First-principles data

| crystal | space group | case | method | result |
|---|---|---|---|---|
| In4GaP5 | I-4 | (100) surface, 18.3 Å film | optPBE-vdW | E_vac − E_CBM 3.71 eV |
| Cs2InF5 | P4/mmm, no. 123 | neutral In vacancy (V_In), simulation box of 32 atoms | hybrid DFT (HSE06) | mean outward NN displacement Δr around the defect -0.092 angstrom; maximum atomic displacement in the host lattice 0.206 angstrom |